Computed values

formula	symmetry	system	method	remark	result
ordered WS0.75Se1.25	P3m1	-	SCAN+rVV10	-	formation enthalpy -0.65 eV atom⁻¹
platinum boride (PtB)	P-3m1	-	r2SCAN meta-GGA	-	density of states within about 0.2 eV of the Fermi energy 0.089 states/eV per atom; G_H 74.47 GPa; Young's modulus E in the Hill approximation 200.0 GPa; single-crystal elastic constant C11 289.4 GPa; single-crystal elastic constant C12 172.3 GPa; single-crystal elastic constant C13 141.7 GPa
Ti2MoAu intermetallic	P4/mmm	-	r²SCAN+SOC	-	density of states within about 0.2 eV of the Fermi energy 0.786 states/eV per atom; mean carrier speed at the Fermi energy 3.138 10⁵ m/s
Mg3ZnSe2Te2	R3m	-	DFT (PBEsol)	without LO-TO splitting	ω_max(Γ) 313 cm^-1
WNi4	I4/m	+1% uniaxial strain along [100]	DFT (PBEsol)	without LO-TO splitting	ω_max(Γ) 271 cm^-1
WRu2Ag intermetallic	Cmcm	-	HSEsol	-	atomic volume 14.4 Å³/atom
cesium rubidium bromide (Cs2RbBr3)	P-3m1	-	DFT (PBEsol)	-	bulk modulus B_0 13 GPa
In2Al5P3As4	R3m	-	r2SCAN meta-GGA	-	formation enthalpy -0.57 eV atom⁻¹
half-Heusler MgPtSb	F-43m	+1% biaxial strain in the (110) plane	LAK	-	atomic volume 21.5 Å³/atom
P2Se3	P-3m1	-	rVV10	-	lowest q = 0 optical phonon frequency ν_opt (minus sign if imaginary) -93.27 cm^-1
Cd2AsI	I-42d	at 3 GPa	SevenNet-0 (machine-learned potential)	without LO-TO splitting	ω_max(Γ) 235 cm^-1
KRb3Sr4Bi4	I4mm	-	SevenNet-0+D3(BJ) (machine-learned potential)	doubtful: it relaxed to a cell whose proportions differ from the given one's by over 8%	atomic volume 45.3 Å³/atom
In4N3P	Cm	-	PET-OMAD-S (machine-learned potential)	-	atomic volume 17.7 Å³/atom
indium tin sulfide (In2SnS)	R-3m	-	DFT (PBEsol)	-	atomic volume 24.6 Å³/atom
Sn4GeTe5	I4	-	DFT (PBEsol)	-	lattice parameter along the a axis 9.828 Å; unit-cell edge length c 6.254 Å; mass per unit volume 6.518 g/cm³; ⟨d_NN⟩ 2.988 Å
Ba2CaSnSe3S	Pm	-	DFT (PBEsol)	-	lattice parameter along the a axis 7.548 Å; cell length b 4.366 Å; unit-cell edge length c 7.633 Å; mass per unit volume 4.913 g/cm³; ⟨d_NN⟩ 3.000 Å; conventional unit-cell parameter β 109.3 deg